Simulation summary

- a 4-layer stack of MoS2 in AbA BcB CbC BcB stacking, sites lettered from the bottom, anions in capitals: LDA (remark: not checked against measurements) van der Waals gap between the facing atomic planes of layers 1 and 2 from the bottom 2.893 angstrom, van der Waals gap between the facing atomic planes of layers 2 and 3 from the bottom 2.928 angstrom, van der Waals gap between the facing atomic planes of layers 3 and 4 from the bottom 2.925 angstrom
- θ-CuAl2 (-5 -3 4)/(0 -1 3) 43° asymmetric GB: r2SCAN interfacial excess volume per unit area 0.02 angstrom, shortest aluminum-aluminum distance 2.57 angstrom, nearest-neighbor Al-Cu distance (shortest) 2.31 angstrom, shortest copper-copper distance 2.31 angstrom
- dissociation of adsorbed BF2 into adsorbed BF and F on Rh(111): rev-vdW-DF2 (remark: not checked against measurements) energy of reaction with all species adsorbed separately 0.46 eV
- a-SiO2 with a surface OH coverage of 4.1 per nm², reaction O-H* + Ru(EtCp)(dmpd) → O-Ru(EtCp)* + Hdmpd (Ru(EtCp)(dmpd) = (2,4-dimethylpentadienyl)(ethylcyclopentadienyl)ruthenium) at a full inhibitor layer of bis(dimethylamino)dimethylsilane (bound by SiMe2(NMe2)2 + H* → SiC4H12N* + C2H7N; 2.1 per nm²), supercell area 1.45 nm², p_gas = 10 Pa: transition-state theory on r2SCAN+rVV10 (remark: not checked against measurements; one patch of a glass that a learned potential made; the slab has a lower form; with estimated vibrations) decadic logarithm of the rate constant for release of the gaseous product from the surface in s⁻¹ at 250 °C 6.1, log10 of the reactive sticking coefficient at 250 °C -15.0
- Gd-substituted m-phase Hf0.5Zr0.5O2 (P21/c) with a Gd cation fraction of 6.25% and a compensating O-vacancy fraction of 1.56%, no applied stress, one SQS realization with cell contents Hf15Zr15Gd2O63: PBEsol (remark: not checked against measurements) average ion-clamped dielectric constant ε_∞ 5.04
- pair of neutral Na and Ar atoms in vacuum, lowest state identified, atoms colliding head-on, vs. initial relative kinetic energy: scalar-relativistic PBE0 (remark: not checked against measurements) classical turning point at 1 eV 2.129 angstrom, classical turning point at 3 eV 1.825 angstrom, classical turning point at 10 eV 1.508 angstrom, classical turning point at 30 eV 1.202 angstrom, classical turning point at 100 eV 0.841 angstrom, classical turning point at 300 eV 0.604 angstrom
- pyridine adsorbed on bare NiAl(110), coverage 1.08 × 10¹⁴ cm⁻², molecular state: r2SCAN+rVV10 net charge of the adsorbed species by Bader partitioning -0.10 e, adsorbate-induced work-function shift, Δφ -1.76 eV
- vacant O site near the interface of the Hf0.5Zr0.5O2/SiO2 stack on the (001) face of Si, 0.9 Å into the amorphous Hf0.5Zr0.5O2 from interface 3, the second interface of SiO2 with Hf0.5Zr0.5O2, at a site bonded to 1 Si + 2 Zr: HSE06 (remark: one site in one model; one charge is only metastable; the glass itself may hold the carrier; this method missed its lab check) vertical (Franck–Condon) transition level from charge state +1 to 0, above E_V of Si 1.34 eV, energy gained by relaxing the defect in charge state 0 from the geometry of charge state +1 1.66 eV, mass-weighted structural difference between the equilibrium geometries in charge states +1 and 0 5.7 amu^½ Å
- monoclinic ZnGaInO4 (space group P2/m, monoclinic), fluorine–nitrogen defect pair (F_O–N_O), cation-ordered phase, lowest-total-energy configuration at each defect charge: DD-r2SCAN (remark: not checked against measurements) minimum principal component of the elastic dipole tensor for q = 0 (positive = expansive) 2.1 eV, P_2 (q = 0), elastic dipole tensor eigenvalue with P_1 ≤ P_2 ≤ P_3 (positive for expansion) 3.2 eV, maximum eigenvalue of the elastic dipole tensor P_ij for q = 0 (positive = expansive) 5.6 eV
- a-HfO2 with a surface OH coverage of 6.7 per nm², reaction CF3COOH → O2CCF3* + H*, 1.19 nm² supercell: ωB97M-V//r2SCAN+rVV10 (remark: not checked against measurements; one patch of a glass that a learned potential made; other bonds change too) reaction energy from the separated reactants to the adsorbed products -1.76 eV
- α-Si3N4, sodium on the silicon site (Na_Si), Wyckoff position 6c, coordinated by 4 N at an average distance of 1.74 Å: DD-RSH-CAM (remark: this charge state isn't settled) shortest Na–N bond length, q = -3 2.04 angstrom, magnitude of the Na displacement from its lattice site for defect charge -3 0.14 angstrom
- amorphous In-Ga-Zn oxide (In:Ga:Zn = 5:1:6), H atom (neighbours Zn at 1.64 Å (which has 4 O), In at 1.93 Å (5 O); nearest O at 2.60 and 2.65 Å) at an O vacancy holding one H (charge +1; as H on metal; the missing O was bonded to 1 In and 3 Zn; nearest metals Zn at 1.8 Å, In at 2.1 Å, Zn at 2.4 Å, Zn at 2.4 Å and In at 3.6 Å): LAK on r2SCAN geometries (remark: such values missed their lab check, which had only other elements; a learned potential made the glass) nuclear quadrupole coupling constant C_Q of ²H 0.055 MHz, EFG asymmetry parameter η 0.52
- bare Si(100), with buckled dimers (p(2×2)), surface Si atom (bonded to 3 Si, and to C of the adsorbate; 0.4 Å below the adsorbate-free surface's top heavy atom) beside intact adsorbed COS, coverage 0.85 per nm²: r2SCAN on r2SCAN+rVV10 geometries (remark: partly dissociated, with a bond stretched by over 18%) initial-state Bader charge of Si (no core hole) 0.56 e, atoms-in-molecules (AIM) charge on Si with the core vacancy present and its charge counted -0.78 e
- P21/c ZrO2 with 3.12% of the cations replaced by Ca and 6.25% by Nb, no applied stress, one SQS realization with cell contents Zr29Nb2CaO64: PBEsol ε_r^S (static, mean) 21.5, lowest principal low-frequency permittivity at constant strain, electronic plus ionic 17.3, middle eigenvalue of the static dielectric tensor at fixed strain 22.6, maximum principal value of the clamped static dielectric tensor (constant strain) 24.7
- wurtzite GaN (space group P63mc), C on Ga's site: DD-RSH-CAM (remark: this method missed its lab check) highest stable charge state 1 e, lowest thermodynamically stable charge state 0.00 e
- chlorine on Si sites in the B20 CoSi(001) / Ti-terminated TiN(111) coincidence interface, 1.15 nm² of interface per solute atom, surface cell ratio 6:15, relative rotation 0°, residual TiN strain 1.5% / -2.4%: PBEsol (remark: not checked against measurements; an idealized interface, with no sites tried inside the TiN; the interface was relaxed in a higher electronic state) segregation energy at the most stable site, relative to a substitutional site in bulk CoSi (negative = favorable segregation) -2.25 eV
- orthorhombic Rh2Si (space group Pnma, orthorhombic), Rh-rich by 0.2 at.%: r2SCAN + transition-state theory with r2SCAN vibrations (remark: this method missed its lab check on diffusion in compounds; a lower path may exist) diffusion activation energy Q of Si in the c direction at 300 °C (net atomic transport, not tracer) 3.29 eV, log10 of the mass-transport (non-tracer) diffusion coefficient of Si along the c axis in cm²/s at 100 °C -47.1, log10 of the mass-transport (non-tracer) diffusion coefficient of Si along the c axis in cm²/s at 300 °C -31.7, log10 of the mass-transport (non-tracer) diffusion coefficient of Si along the c axis in cm²/s at 400 °C -27.4, D_0,c(Si), net-transport diffusivity, not tracer 0.001 cm²/s, activation volume ΔV* of the net-transport diffusion coefficient of Si along c (not the tracer coefficient) 0.96 atomic volumes
- alpha-Co, gold substitutional (Au_Co): RPBE (remark: this method missed its lab check) lowest principal value of the force dipole tensor (positive when it dilates the crystal) 9.1 eV, second-largest principal component of the elastic dipole tensor (positive if the defect expands the lattice) 9.7 eV, highest principal component of the elastic dipole tensor, P_max (positive for expansion of the host) 9.7 eV
- cubic AlP (space group F-43m, cubic), 1/2[110](001) slip, slip between atomic layers separated by 1.37 Å: LDA on r2SCAN geometries (remark: not checked against measurements) unstable stacking energy, atoms relaxed only perpendicular to the fault plane 2412 mJ/m²
- gaseous SnH2Br, name: bromodihydridotin: binary-encounter-Bethe (BEB) theory on Hartree-Fock orbitals with an ωB97M-V threshold (remark: not checked against measurements) Maxwellian electron-impact ionization rate coefficient at T_e = 2 eV 4.3e-16 m³/s, Maxwellian electron-impact ionization rate coefficient at T_e = 3 eV 3.1e-15 m³/s, Maxwellian electron-impact ionization rate coefficient at T_e = 5 eV 1.8e-14 m³/s, Maxwellian electron-impact ionization rate coefficient at T_e = 10 eV 7.9e-14 m³/s
- 2D In2S3 monolayer of the α-In2Se3 structure type, in a form that is polar, but stacked as AbBaC, on its own relaxed lattice: r2SCAN (remark: not checked against measurements) total energy referenced to the polar state 4.44 meV per 5-atom cell
- gas-phase dissociative ionization e⁻ + Y(MeCp)3 → Y(MeCp)2 + MeCp⁺ + 2 e⁻: ωB97M-V//ωB97X-D3(BJ) (remark: not checked against measurements; a ground state's spin is unsure) thermochemical threshold at 0 K 12.10 eV
- c-In2O3, rhodium on the indium site (Rh_In), ground-state configuration in each charge state: DD-r2SCAN (remark: not checked against measurements) ΔV_rel (q = +1, E_F = E_V) -6.4 Å3, relaxation volume at charge +1, Fermi level at the bottom of the conduction band -0.7 Å3
- 4H-SiC (space group P63mc), Ag on Si's site, in its lowest form at each charge: HSE06 (remark: the spin is unsure; not checked against measurements) lowest eigenvalue of the elastic dipole tensor in charge state -1, with the Fermi level at the VBM (positive for lattice expansion) 8.9 eV, P_2 (principal elastic dipole components ordered P_1 ≤ P_2 ≤ P_3, positive = expansive), q = -1, E_F = E_VBM 8.9 eV, maximum principal elastic dipole, charge -1, E_F − E_VBM = 0 (positive for expansion) 22.0 eV